According to HSE06, K2Te (P4/nmm) has a calculated bandgap energy of 2.57 eV.